Simulation summary

polar orthorhombic (Pca21) ZrO2 with Se on 1.56% of the anion sites, stress-free, Zr32O63Se cell, single domain, axis 1 the long one and 3 along the polarization as counted from fluorite | LDA (remark: not checked against measurements) | piezo coefficient d33: -3.7 pm/V | piezo coefficient d31: -0.7 pm/V | piezo coefficient d32: -3.0 pm/V | piezo coefficient d15: -2.2 pm/V | piezo coefficient d24: 9.6 pm/V | effective d33,f of a film clamped by its substrate, along c: -5.00 pm/V
reaction Si2H6* + F* → SiH3SiH2* + HF* on Si-terminated tetragonal WSi2(112) | rev-vdW-DF2 (remark: not checked against measurements) | reaction energy with each species adsorbed separately: 0.83 eV
the gas-phase dissociative ionization e⁻ + GaCl2(Me-amd) → GaCl(Me-amd)⁺ + Cl + 2 e⁻, Me-amd: N,N'-dimethylacetamidinato | ωB97M-V//ωB97X-D3(BJ) (remark: not checked against measurements) | thermodynamic threshold energy at 0 K: 10.54 eV
Ta2AlC (P6_3/mmc), Co_Al defect | r2SCAN (remark: not checked against measurements) | defect formation energy of dissolved Co, chemical potentials fixed by bulk Co and bulk Al: 1.07 eV
fluorosilicate glass (SiOF) with 7% F (modelled as Si36F8O68), reaction Si-F + H2 → Si-H + HF of one molecule with one Si-F bond, at one 1.58 Å bond picked for a low product, with the attacked Si bonded to 1 F and 3 O, and the leaving F to 1 Si, in the product | r²SCAN+rVV10 (remark: the glass is a bond-switching model) | atoms-in-molecules (AIM) charge on the Si undergoing attack: 3.13 e | Bader effective charge of the attacking H atom from the molecule: -0.65 e
orthorhombic (Pca2_1) Hf0.5Zr0.5O2(001) ferroelectric capacitor with W(110) electrodes at zero bias, 8 cation planes thick, ordered alloy, bcc W strained to fit the film, abrupt single-domain model, polarization counted from cubic fluorite, with 1/2 O removed for each outermost cation at its top interface, polarized toward the top interface | LDA on r²SCAN+rVV10 geometries (remark: the same calculation in HSE06 missed its lab check) | conduction-band offset from the electrode Fermi level (P away from the interface): 1.24 eV | φBn at the interface where P points from the film into the electrode: 0.81 eV | hole injection barrier at the electrode from which the polarization points away: 2.76 eV | hole barrier height for polarization directed toward the interface: 3.19 eV
bixbyite-type Y2O3(111) with 9.3 HF per nm² adsorbed on the clean surface, removal of one surface atom as YF3(g), 1.94 nm² supercell | r²SCAN+rVV10 (remark: not checked against measurements; a rebuilt layer, which a real surface needn't reach; an upper bound) | E_rem, lowest value among the sites found, any ligands sourced from the surface: 5.51 eV
gas-phase oxidative addition CoCp(CO) + NH3 → CoH(NH2)Cp(CO) | ωB97M-V//ωB97X-D3(BJ) (remark: this method missed its lab check on activation energies) | enthalpy of the singlet transition state relative to the separated reactants at 298 K: 104.3 kJ mol⁻¹
aminated monoclinic HfO2(001), with 3.8 bridging NH2 and 3.8 bridging OH per nm², after adsorbing 3.8 HF per nm², 1.05 nm² cell | r²SCAN+rVV10 (remark: a rebuilt layer, which a real surface needn't reach; the starting surface has a lower form) | Q_Bader (mean) of added F bound to 2 Hf: -0.80 e | average F–Hf distance for added F with 2 bonded Hf neighbours: 2.187 angstrom
reaction H2* + O* → OH* + H* on Ru(0001) precovered with 11.8 O per nm², supercell area of 1.02 nm² | harmonic transition-state theory on rev-vdW-DF2 (remark: this method missed its lab check on clean surfaces' barriers) | log10 of the reverse reaction rate per site in s⁻¹ at unit coverages and 300 °C: 1.0
Al(C2H5)2Br* on Al-terminated Al3Ta(110) | rev-vdW-DF2 (remark: some starts fell apart, so it may be short-lived) | shortest bond from adsorbate Al to surface Al: 2.72 angstrom | shortest Al–Ta bond length between adsorbate and surface: 2.76 angstrom | shortest Br–Al bond length between adsorbate and surface: 2.56 angstrom | shortest C–Al bond length between adsorbate and surface: 2.12 angstrom | adsorbate Al–Br bond length: 2.57 angstrom | longest Al–C bond in the adsorbed species: 2.46 angstrom
LuCoGe2 (Cmcm), r2SCAN cell and atomic positions, with b > c > a | r²SCAN + SOC + Boltzmann transport with a constant relaxation time (remark: the same calculation in r2SCAN missed its lab check on Hall coefficients for a constant mean free path; so anisotropic that a polycrystal's value can lie far from the mean) | ordinary low-field Hall coefficient RH for B ∥ a at 295 K (negative for electrons): 2.54 ×10⁻¹⁰ m³/C | weak-field ordinary Hall coefficient at 295 K with the magnetic field along the b axis: 0.452 ×10⁻¹⁰ m³/C | 295 K low-field ordinary Hall coefficient (B along c, electrons negative, holes positive): 1.29 ×10⁻¹⁰ m³/C | ordinary RH at 295 K (low-field limit, directional average, negative if electron-like): 1.43 ×10⁻¹⁰ m³/C